Q: What does RPBE ΔSCF on r2SCAN+rVV10 geometries give for a surface Mo atom (bonded to 2 O and 10 Mo, and to N of the adsorbate; 1.0 Å below the adsorbate-free surface's top heavy atom) beside intact adsorbed N2O on Mo(110), with half a layer of O in threefold hollows (2×1) (coverage 0.89 per nm²) (remark: at best metastable, as a reacted form is lower)?
A: The EB(Mo 3d5/2) (EF = 0, calibrated to one experimental line) is 228.39 eV and the ΔBE(Mo 3d5/2) vs. the substrate peak is 0.49 eV.